LaNbO4 [C2/c], temperature: 600 | Boltzmann equation in PET-MAD, on a structure that the potential relaxed and DFT didn't | κC/(κP + κC) at 600 K (phonon BTE, ML potential) 30.98 % | four-phonon scattering fraction for heat-carrying phonons at 600 K (BTE, MLIP) 19.8 % | phonon MFP at 50% of cumulative κL at 600 K from the Boltzmann transport equation with an MLIP 2.7 nm | κL along a at 600 K (MLIP, BTE) 2.12 W/mK | BTE-calculated LTC along the b axis at 600 K using a machine-learning force field (MLFF) 1.51 W/mK | c-axis lattice thermal conductivity at 600 K from the Boltzmann transport equation with a machine-learned potential 2.08 W/mK
rhombohedral Sr₃UO₆ [R3̄], temperature: 600 | Boltzmann equation in PET-OMat, on a structure that the potential relaxed and DFT didn't | κC/(κP + κC) at 600 K (phonon BTE, ML potential) 17.00 % | four-phonon scattering fraction for heat-carrying phonons at 600 K (BTE, MLIP) 7.0 % | phonon MFP at 50% of cumulative κL at 600 K from the Boltzmann transport equation with an MLIP 27.0 nm | κL along a at 600 K (MLIP, BTE) 2.62 W/mK | BTE-calculated LTC along the b axis at 600 K using a machine-learning force field (MLFF) 2.62 W/mK | c-axis lattice thermal conductivity at 600 K from the Boltzmann transport equation with a machine-learned potential 2.33 W/mK